DFT results

compound & space group & system & method & remark & result & measured \\
\hline
NaP & P4/mmm & - & PBEsol & - & mass density 2.636 g/cm^3; mean NN distance 2.781 Å; unit-cell parameter a 2.781 Å; cell length c 4.396 Å; mean distance between the phosphorus site and the 12 closest atoms 2.893 Å & - \\
Nb$_{5}$TiN$_{6}$ & P-3m1 & - & PBE & - & mass density 7.792 g/cm^3; mean NN distance 2.189 Å; unit-cell parameter a 3.098 Å; cell length c 15.29 Å; mean distance between the niobium site and the 6 closest atoms 2.207 Å & - \\
rock-salt CdTe & - & +1% biaxial strain in the (001) plane & PBEsol & - & mass density 7.337 g/cm^3; mean NN distance 2.973 Å; shortest Cd–X distance (X in the first shell) 2.973 Å; first-shell Cd bond distance (max.) 3.022 Å; out-of-plane strain normal to (001) -0.642 % & unstrained CdTe (F-43m): density = 5.85 g/cm³ (polycrystal, hot-pressed) \\
ordered Sn$_{0.25}$Si$_{0.75}$O$_{2}$ & C2 & - & PBEsol & - & mass density 2.929 g/cm^3; mean NN distance 1.651 Å; unit-cell parameter a 7.219 Å; cell length c 7.238 Å; lattice parameter β (conventional cell) 90.41 °; mean distance between the tin site and the 4 closest atoms 1.944 Å & - \\
Cu$_{2}$FeH$_{6}$ & Fm-3m & - & PBE & - & mass density 5.457 g/cm^3; mean NN distance 1.705 Å; unit-cell parameter a 6.127 Å; mean distance between the copper site and the 12 closest atoms 2.167 Å & - \\
InAlO3 & I4/mcm & - & PBEsol & - & mass density 6.354 g/cm^3; mean NN distance 1.938 Å; unit-cell parameter a 5.252 Å; cell length c 7.192 Å; mean distance between the indium site and the 12 closest atoms 2.619 Å & - \\
SrPd$_{2}$AsGe & I4mm & - & r2SCAN & - & mass density 7.502 g/cm^3; mean NN distance 2.692 Å; unit-cell parameter a 4.392 Å; cell length c 10.28 Å; mean distance between the germanium site and the 5 closest atoms 2.528 Å & - \\
ordered In$_{0.5}$Ga$_{1.5}$BiN$_{3}$ & P31m & - & PBEsol & - & mass density 7.775 g/cm^3; mean NN distance 2.036 Å; unit-cell parameter a 5.804 Å; cell length c 6.048 Å; mean distance between the bismuth site and the 4 closest atoms 2.350 Å & - \\
GaB$_{3}$N$_{2}$As$_{2}$ & Imm2 & - & r2SCAN+D3(BJ) & - & mass density 3.748 g/cm^3; mean NN distance 1.762 Å; unit-cell parameter a 3.080 Å; b-axis lattice constant 16.16 Å; cell length c 4.985 Å; mean distance between the gallium site and the 3 closest atoms 1.853 Å & - \\
ordered Si$_{0.5}$Ge$_{0.5}$ & R3m & - & PBEsol & - & mass density 3.941 g/cm^3; mean NN distance 2.395 Å; unit-cell parameter a 3.912 Å; cell length c 86.48 Å; mean distance between the germanium site and the 4 closest atoms 2.398 Å & - \\
α-Fe & - & +2.4% uniaxial strain along [001] & PBEsol & - & mass density 8.516 g/cm^3; mean NN distance 2.419 Å; shortest Fe–X distance (X in the first shell) 2.419 Å; first-shell Fe bond distance (max.) 2.419 Å; mean ε$_{trans}$ -0.806 % & unstrained Fe (Im-3m): density = 7.86 g/cm³ (pure) \\
ordered GaTe$_{0.5}$Se$_{0.5}$ & R3m & - & PBE+D3(BJ) & doubtful & mass density 5.288 g/cm^3 & - \\
VMo$_{2}$CrN$_{4}$ & P-3m1 & - & LDA & - & mass density 8.174 g/cm^3; mean NN distance 2.070 Å; unit-cell parameter a 2.779 Å; cell length c 10.65 Å; mean distance between the vanadium site and the 6 closest atoms 2.072 Å & - \\
CuSi4 & Ccce & - & PBEsol & - & mass density 4.088 g/cm^3; mean NN distance 2.416 Å; unit-cell parameter a 5.394 Å; b-axis lattice constant 9.861 Å; cell length c 5.372 Å; mean distance between the copper site and the 8 closest atoms 2.419 Å & - \\
HfMoCSi & R3m & - & PBEsol & - & mass density 9.352 g/cm^3; mean NN distance 2.277 Å; unit-cell parameter a 3.187 Å; cell length c 19.05 Å; mean distance between the molybdenum site and the 3 closest atoms 2.133 Å & - \\
ordered Ge$_{0.5}$Si$_{0.5}$O$_{2}$ & Ima2 & at 1.5 GPa & PBE & - & mass density 2.710 g/cm^3; mean NN distance 1.661 Å; shortest Ge–X distance (X in the first shell) 1.727 Å; first-shell Ge bond distance (max.) 1.753 Å; volume change -19.71 % & - \\